DFT results

DFT (PBE) predicts that Ga4N3F3 in C2 has a volume of 11.2 Å³/atom.
PBE+U gives orthorhombic Ni$_{2}$AlAsO$_{6}$ in #63 a net magnetic moment of 0.00 μB/atom.
DFT (PBE) gives trigonal YInAlN$_{3}$ in #156 a volume of 12.1 Å³/atom.
r2SCAN+rVV10 predicts that NbPtS2Se2 in C2/m has a density of 6.547 g/cm³, a mean distance to the nearest neighbour of 2.470 Å, a lattice constant a of 13.17 Å, a lattice constant b of 3.562 Å, a lattice constant c of 6.116 Å and a β of the conventional cell of 115.6 °.